Calculated properties

With PBEsol, we obtain for a 2D sheet of IrRuCl₆ (-1% uniaxial strain along the shortest lattice vector) a magnetic moment of 0.12 μB/atom.
Calculations on orthorhombic FeGeSi in Fmmm (+3% biaxial strain parallel to (001)) with LDA yield a magnetic moment of 0.00 μB/atom.
With PBE+U, we obtain for tetragonal NaKNiF₄ in I4mm (+2.4% biaxial strain parallel to (001)) a magnetic moment of 0.29 μB/atom.
With PBE+U, we obtain for Li3AuNi2O4 in Fddd a magnetic moment of 0.00 μB/atom.
With LDA, we obtain for rhombohedral BiFeO₃ (uniaxial strain ε = +2% along [0001]) (remark: not the ground state) a magnetic moment of 0.84 μB/atom. Measurements on BiFeO3 (perovskite) find a saturation moment per atom of 0.01 μB (in a saturating field, 5 K, weak ferromagnetism of canted antiferromagnet, epitaxial film, SQUID magnetometry).
Calculations on tetragonal Ca₂CdNiO₆ in P4/mmm (at the lattice parameters of Ca₂CuNiO₆) with PBEsol yield a magnetic moment of 0.06 μB/atom.
With LDA, we obtain for tetragonal SrFeO₂ in P4/mmm (ferromagnetic (110) sheets with alternating magnetization) a magnetic moment of 0.00 μB/atom.
Calculations on rhombohedral Sr₄MnO₆ in R-3c with PBE+U yield a magnetic moment of 0.27 μB/atom.
Calculations on CuAl₂O₄ spinel with PBEsol (remark: not the ground state) yield a magnetic moment of 0.00 μB/atom.
Calculations on Fe4N in Pm-3m with LAK yield a magnetic moment of 2.17 μB/atom. Experiment gives it a saturation moment per atom of 1.78 μB (0 K, absolute saturation).
Calculations on SrCaCr2Bi4 in P4mm with LDA (remark: not the ground state) yield a magnetic moment of 0.64 μB/atom.
Calculations on cubic Co₃Cr₄O₆F₆ in I-43m with r2SCAN yield a magnetic moment of 1.10 μB/atom.
Calculations on half-Heusler DyNiSb with HSE06 yield a magnetic moment of 1.67 μB/atom.
With PBEsol, we obtain for Heusler FeCo₂In in Fm-3m (-1.5% biaxial strain parallel to (001)) a magnetic moment of 1.27 μB/atom.
With r2SCAN+rVV10, we obtain for orthorhombic MnHfO₂Br₂ in Cmm2 a magnetic moment of 0.00 μB/atom.
With BLYP, we obtain for monoclinic NiBi₂SnO₆ in Cm (remark: not the ground state) a magnetic moment of 0.20 μB/atom.
Calculations on rhombohedral Ni₃Fe in R-3m with PBE yield a magnetic moment of 1.10 μB/atom. When Ni3Fe (Cu3Au type, Pm-3m) is measured, the saturation moment per atom is 1.2 μB (0 K, ordered state).
With PBE+U, we obtain for NaMnVO4 in Pnma a magnetic moment of 0.00 μB/atom.
Calculations on ζ-Mn2N in Pbcn with PBEsol yield a magnetic moment of 1.34 μB/atom.
Calculations on tetragonal NaFeNb₂O₆ in P4/mmm (external pressure of 10 GPa) with r2SCAN yield a magnetic moment of 0.32 μB/atom.
Calculations on HfZr2VN4 in P4mm with BLYP yield a magnetic moment of 0.21 μB/atom.
Calculations on orthorhombic BaV₂Nb₂O₉ in Cmc2₁ with PBE+U yield a magnetic moment of 0.29 μB/atom.
With PBEsol, we obtain for hexagonal BaMnO₃ in P6₃mc a magnetic moment of 0.60 μB/atom.
With PBEsol, we obtain for tetragonal Fe₇Co₄Pt₃ in P4/mmm a magnetic moment of 2.01 μB/atom.